Compound & Space group & Case & Theory & Remark & Result \\
\hline
orthorhombic InGaSbAs & I2$_{1}$2$_{1}$2$_{1}$, no. 24 & - & DFT-PBE & - & volume 30 Å3/atom \\
rhombohedral Co$_{3}$RuGeSi$_{3}$ & R3, no. 146 & - & MACE-MPA-0 (machine-learned potential) & without LO-TO splitting & highest-frequency Γ mode without LO–TO splitting 393 cm^-1 \\
monoclinic MnBiS$_{2}$Cl & C2/m, no. 12 & +3% biaxial strain parallel to (001), zero out-of-plane strain & BLYP+U & - & conduction-band effective mass 0.41 m_e \\
trigonal TiWS$_{3}$Se & P3m1, no. 156 & - & DFT-r2SCAN & doubtful & D(E) averaged from about 0.2 eV below to about 0.2 eV above E$_{F}$ 0.232 states/eV per atom \\
cubic CdSc$_{2}$O$_{4}$ & Fd$\bar{3}$m, no. 227 & - & DFT-PBEsol & doubtful & orientationally averaged effective hole mass (harmonic average) 0.860 m_e \\
orthorhombic Li$_{5}$Cl$_{4}$Br & Immm, no. 71 & +2.4% (010) biaxial strain & HSE06@PBE & - & calculated energy band gap 6.7 eV \\
Cs2Cd3As2Se & P6/mmm & - & PET-OMat-S+D3(BJ) (machine-learned potential) & without LO-TO splitting & highest-frequency Γ mode without LO–TO splitting 256 cm^-1 \\
IrPd3GeSi3 & Pm & - & SevenNet-0 (machine-learned potential) & - & E$_{form}$ -0.5 eV per atom \\
orthorhombic BiSb$_{3}$Se$_{2}$Te$_{4}$ & Imm2, no. 44 & - & DFT-r2SCAN & doubtful: it includes the strain energy of another functional's geometry & E$_{form}$ 0.0 eV per atom \\
kutnohorite CaMnC$_{2}$O$_{6}$ & - & same cell size and shape as CaMgC$_{2}$O$_{6}$ & DFT-r2SCAN & - & max. atomic spin moment m$_{s}$ 4.544 Bohr magnetons \\
Y4Pd4AlBi & P4/m & +3% uniaxial strain along [100] & DFT-PBE & - & volume 23 Å3/atom \\
monoclinic MnFe$_{2}$Ni$_{3}$ & P2/m, no. 10 & - & MEAM (force field) & - & bulk elastic modulus 172 GPa \\